Compound, Space group, System, Theory, Remark, Phonon frequency (below which 50% of the heat is carried) [THz], Phonon mean free path (below which 50% of the heat is carried) [nm]
4H-silicon carbide, "P63mc, No. 186", "interstitial sodium atom, 4H phase at 300 K, 1 × 10^20 cm^-3 of defects with charge +1, in the relaxation time approximation, ignoring scattering by free carriers", HSE06 (partly with r2SCAN force constants) + T-matrix and Boltzmann transport, "the same calculation in r2SCAN missed its lab check on dopants that give free carriers; the defect's scattering is probably a little low; from a small supercell, whose images affect the defect strongly", 3.9, 1100
α-gallium nitride, -, "interstitial hydrogen atom, q = -1, defect density 1×10²⁰ cm⁻³, RTA at 300 K, without phonon-carrier scattering", PBEsol (partly with r2SCAN force constants) + T-matrix and Boltzmann transport, the same calculation in r2SCAN missed its lab check on dopants that give free carriers; the defect's scattering is probably a little low, 2.5, 510
zinc-blende AlP, F-43m, "H on P's site, charge +2, H relaxed off the site, no free-carrier scattering, 1e20 defects/cm³, 300 K, relaxation-time approximation", PBEsol (partly with r2SCAN force constants) + T-matrix and Boltzmann transport, the same calculation in r2SCAN missed its lab check on dopants that give free carriers; the defect's scattering is probably a little low, 1.7, 260
wurtzite aluminum nitride, "P63mc, No. 186", "interstitial zinc atom, q = +2, defect density 1×10²⁰ cm⁻³, RTA at 300 K, without phonon-carrier scattering", r2SCAN + T-matrix and Boltzmann transport, this method missed its lab check on dopants that give free carriers; the defect's scattering is probably a little low, 4.4, 130
alpha-Al2O3, R-3c, "interstitial Si, charge +4, no free-carrier scattering, 1e20 defects/cm³, 300 K, relaxation-time approximation", PBEsol (partly with r2SCAN force constants) + T-matrix and Boltzmann transport, the same calculation in r2SCAN missed its lab check on dopants that give free carriers; the defect's scattering is probably a little low, 3.8, 66
cubic diamond (carbon), -, "interstitial nitrogen atom, 1 × 10²⁰ cm⁻³ neutral defects, each with 1 unpaired spin, at 300 K within the RTA", HSE06 (partly with r2SCAN force constants) + T-matrix and Boltzmann transport, "the same calculation in r2SCAN missed its lab check; leaves out scattering by the defect's spin or reorientation; from a small supercell, whose images affect the defect strongly", 6.0, 2000
c-silicon, -, "zinc substitutional, q = -2, defect density 1×10²⁰ cm⁻³, RTA at 300 K, without phonon-carrier scattering", PBEsol (partly with r2SCAN force constants) + T-matrix and Boltzmann transport, the same calculation in r2SCAN missed its lab check on dopants that give free carriers, 1.5, 1700
ZnInGaO4, R3m, "vacancy on O's site, ordered model, (1 Ga + 3 In)-coordinated O site, neutral, 1e20 defects/cm³, 300 K, relaxation-time approximation", r2SCAN + T-matrix and Boltzmann transport, "this method missed its lab check; the real, disordered material conducts heat much less well; a lower structure may have been missed; this charge state may not be the stable one", 1.3, 270
AlSb, F-43m, "Si on Sb's site, charge -1, no free-carrier scattering, 1e20 defects/cm³, 300 K, relaxation-time approximation", PBEsol (partly with r2SCAN force constants) + T-matrix and Boltzmann transport, the same calculation in r2SCAN missed its lab check on dopants that give free carriers; the defect's scattering is probably a little low, 1.1, 570
cubic gallium arsenide, -, "cadmium replacing gallium, q = -1, defect density 1×10²⁰ cm⁻³, RTA at 300 K, without phonon-carrier scattering", PBEsol (partly with r2SCAN force constants) + T-matrix and Boltzmann transport, the same calculation in r2SCAN missed its lab check on dopants that give free carriers; the defect's scattering is probably a little low, 1.3, 170
β-Si3N4, P63/m, "Se on N's site, 2c (on the threefold axis) N site, charge +1, no free-carrier scattering, 1e20 defects/cm³, 300 K, relaxation-time approximation", r2SCAN + T-matrix and Boltzmann transport, this method missed its lab check on dopants that give free carriers; the defect's scattering is probably a little low; this method makes the pure crystal's conductivity far too high, 3.8, 120
wurtzite zinc oxide, "P63mc, No. 186", "interstitial lithium atom, q = +1, defect density 1×10²⁰ cm⁻³, RTA at 300 K, without phonon-carrier scattering", r2SCAN + T-matrix and Boltzmann transport, this method missed its lab check on dopants that give free carriers; the defect's scattering is probably a little low, 1.9, 140